With DFT-PBEsol, we obtain for Al diffusion in bulk Mo (remark: the same calculation in r2SCAN missed its lab check) a diffusion activation energy Q, including any defect formation of 4.27 eV.
With RPBE, we obtain for diffusion of O along the Σ11 (113)[1-10] symmetric tilt GB in fcc Ag (remark: the same calculation in r2SCAN missed its lab check) a Q ∥ [1-10] (incl. any defect formation) of 0.58 eV, a Q ∥ [33-2] (incl. any defect formation) of 0.60 eV, a minimum activation energy over directions, referenced to bulk diffusion of 0.22 eV and an activation energy in the easiest direction minus the bulk value, plus the segregation energy of -0.18 eV.
With DFT-r2SCAN, we obtain for diffusion of N along the Mo(110)–β-Si₃N₄(0001) coincidence boundary (matched at 15:2 surface cells, rotated by 19.5°, Si3N4 strained by 3.6% and 1.5%) (remark: this method missed its lab check; an idealized interface) a Q ∥ [-111] (incl. any defect formation) of 2.66 eV, a Q ∥ [1-12] (incl. any defect formation) of 2.33 eV, a minimum activation energy over directions, referenced to bulk diffusion of 1.54 eV and an activation energy in the easiest direction minus the bulk value, plus the segregation energy of -0.49 eV.
With DFT-PBEsol, we obtain for Mg diffusion along the coincidence interface of Cu(111) with Ta-terminated WC-type TaN(0001) (matched at 4:3 surface cells, rotated by 30°, TaN strained by -0.6% and -0.6%) (remark: the same calculation in r2SCAN missed its lab check; an idealized interface) a Q ∥ [-101] (incl. any defect formation) of 1.34 eV, a Q ∥ [1-21] (incl. any defect formation) of 1.34 eV, a minimum activation energy over directions, referenced to bulk diffusion of -0.54 eV and an activation energy in the easiest direction minus the bulk value, plus the segregation energy of -0.57 eV.
With DFT-PBEsol, we obtain for interphase-boundary diffusion of Cu along coincidence-matched Rh(111)/Al-terminated α-Al₂O₃(0001) (matched at 3:1 surface cells, rotated by 30°, Al2O3 strained by -2.2% and -2.2%) (remark: the same calculation in r2SCAN missed its lab check; an idealized interface; the cell's two interfaces act on each other across the thin layer) a Q ∥ [-101] (incl. any defect formation) of 2.62 eV, a Q ∥ [1-21] (incl. any defect formation) of 2.62 eV, a minimum activation energy over directions, referenced to bulk diffusion of -1.17 eV and an activation energy in the easiest direction minus the bulk value, plus the segregation energy of -1.49 eV.
Calculations on Cl diffusion along the coherent interface of Ir(111) with Ru(0001) (matched at 1:1 surface cells, rotated by 0°, Ru strained by 0.5% and 0.5%) with DFT-r2SCAN (remark: this method missed its lab check; an idealized interface) yield a Q ∥ [-101] (incl. any defect formation) of 3.48 eV and a Q ∥ [1-21] (incl. any defect formation) of 3.48 eV.
Calculations on Sn migration in bulk Cu with RPBE (remark: the same calculation in r2SCAN missed its lab check) yield a diffusion activation energy Q, including any defect formation of 1.45 eV.
Calculations on C diffusion along the coincidence interface of Rh(111) with Ta-terminated WC-type TaN(0001) (matched at 16:13 surface cells, rotated by 13.9°, TaN strained by 1.5% and 1.5%) with DFT-PBEsol (remark: the same calculation in r2SCAN missed its lab check; an idealized interface; metastable, as the host can rebuild around the defect) yield a Q ∥ [-101] (incl. any defect formation) of 2.21 eV, a Q ∥ [1-21] (incl. any defect formation) of 2.21 eV, a minimum activation energy over directions, referenced to bulk diffusion of 0.39 eV and an activation energy in the easiest direction minus the bulk value, plus the segregation energy of -0.32 eV.